Simulation summary

With r²SCAN, we obtain for the (0001) CoMoN$_2$ surface [P6$_3$/mmc] a surface energy per unit area of 1.90 J/m².
With r²SCAN+D4, we obtain for the (0001) surface of LuI2 [P-3m1] a surface energy per unit area of 0.10 J/m².
Calculations on the (20$\bar{2}$1) SrAg$_{35}$ surface [P$\bar{6}$m2] with r²SCAN yield a surface energy per unit area of 0.86 J/m².
Calculations on the (001) Ti$_{33}$N$_{40}$ surface [P$\bar{1}$] with r²SCAN yield a surface energy per unit area of 1.29 J/m².